Computed values

DFT-LDA run on HgCP2 (P2_1/c) (remark: doubtful: it includes the strain energy of another functional's geometry) finished: energy of formation = 0.71 eV/atom
PET-OMAD-S (machine-learned potential) run on Sn5SSe2Te2 (R3m) finished: energy of formation = -0.38 eV/atom
PET-MAD-S 1.6 (machine-learned potential) run on CaSrCl2 (R-3m) (remark: doubtful: it relaxed to a cell whose proportions differ from the given one's by over 8%) finished: energy of formation = -1.93 eV/atom
DFT (PBEsol) run on PbCu2Y (Fm-3m) finished: energy of formation = -0.21 eV/atom
SCAN run on Au3AgCs6I2 (I4mm) (remark: doubtful: it includes the strain energy of another functional's geometry) finished: energy of formation = -0.81 eV/atom
DFT (PBEsol) run on Ca3SrSb4N4 (Cm) finished: energy of formation = -0.59 eV/atom
r2SCAN meta-GGA run on In3GaAl2Sb6 (Cm) finished: energy of formation = -0.24 eV/atom
HSE06 hybrid DFT run on Zn3CdSe2STe (Cm) finished: energy of formation = -0.77 eV/atom
WC run on BTaO4 (F-43m) finished: energy of formation = -2.65 eV/atom
RPA@r2SCAN run on In2ScN3 (Imm2) finished: energy of formation = -0.58 eV/atom
PET-OMat-S (machine-learned potential) run on W3Mo3Nb2Ta4 (I4/mmm) finished: energy of formation = -0.11 eV/atom
MS1 run on Al2GaBN4 (I-4) finished: energy of formation = -1.01 eV/atom
r2SCAN meta-GGA run on Ga2RuHf3 (P4/mmm) finished: energy of formation = -0.48 eV/atom
r2SCAN meta-GGA run on Pt10SiGe (P-1) finished: energy of formation = -0.21 eV/atom
PBEsol+D3 run on lanthanum oxide iodide (LaOI) (P4/nmm) finished: energy of formation = -3.24 eV/atom
r2SCAN meta-GGA run on TlMgO6I (P312) finished: energy of formation = -1.09 eV/atom
DFT (PBEsol) run on Zn3Cd2S2Se3 (R3m) finished: energy of formation = -0.65 eV/atom
PET-OMAD-S (machine-learned potential) run on TiSi6C7 (R3m) finished: energy of formation = -0.21 eV/atom
rVV10+SOC run on Zr2Si3C5 (Imm2) (remark: doubtful: it includes the strain energy of another functional's geometry) finished: energy of formation = -0.11 eV/atom
PET-OMat-S (machine-learned potential) run on SnSc2MgN4 (I-42m) finished: energy of formation = -1.01 eV/atom
DFT (PBEsol) run on ZnYGaSe2STe (P1) finished: energy of formation = -0.89 eV/atom
r2SCAN meta-GGA run on MgLaCuP2 (P3m1) finished: energy of formation = -1.06 eV/atom
WC run on GaNiF6 (R-3) (remark: doubtful: it includes the strain energy of another functional's geometry) finished: energy of formation = -2.06 eV/atom
vdW-DF-cx run on Ga3Sr (R-3m) finished: energy of formation = -0.42 eV/atom